Simulation summary

Within MACE-MPA-0 (machine-learned potential), a neutral vacancy on the Ni sublattice (V_Ni) (next to 8 Al) in IrNi₃CuAl₅ in P4mm (40-atom cell, from the pure elements) is found to have a formation energy of 1.24 eV.

Within MACE-MPA-0 (machine-learned potential), Rh3Al4 in R-3m is found to have an elastic constant C44 of 72.11 GPa, a Poisson's ratio (Hill average) of 0.279, a longitudinal speed of sound in a polycrystal of 6.383 km/s, a transverse speed of sound in a polycrystal of 3.536 km/s and an elastic Debye temperature of 475.8 K.